- gaseous PbEt3: PBE0-D3(BJ) Pb-C distance (centre to ligand) 2.282 Å, intrinsic atomic orbital charge on the central Pb 0.65 e, Bader charge on the central Pb 0.82 e